Formula & Space group & System & Theory & Work function φ [eV] \\
\hline
HfPdAs(10-10) & P-62m & 23.0 Å slab & r2SCAN & 3.9 \\
Sc5RhGa4 & P4/mmm & (110) surface, 4.7 Å film & r²SCAN+SOC & 3.7 \\
Fe₂Pt₂Ni₃(1 0 0) & C2/m & 12.2 Å slab & BEEF-vdW & 4.8 \\
ordered Zr₀.₈Ti₀.₂In(1 1 0) & P4/mmm & 6.5 Å slab & BEEF-vdW & 4.1 \\
Pd₂Au₄In₃ & - & (001)-oriented film, slab thickness of about 8 Å, indexed in the ordered cell, In atoms nearest the surface replaced with Ga & r2SCAN & 4.8 \\
Au₃Ag₂In₂(1 0 0) & C2/m & 5.9 Å slab & r2SCAN & 4.2 \\
Sr₆Pt₂Au(11-20) & P-31m & 3.7 Å slab & r²SCAN+SOC & 2.6 \\
LaRu2Ge2 & I4/mmm & (100) surface, 8.5 Å film & r2SCAN & 4.1 \\
ScPdAuAg(1 0 0) & I-4m2 & 6.0 Å slab & PBEsol & 4.2 \\
Ta₃Mo₂Fe(1 1 0) & P4/mmm & 8.9 Å slab & LDA & 4.5 \\
NiAuSnSb & - & (11-20) film, about 10 Å thick (on the ordered crystal's own axes), with Pb for the outermost Sn & rev-vdW-DF2 & 4.5 \\
VRh₂(1 0 0) & Pnma & 10.3 Å slab & HSE06 & 4.4 \\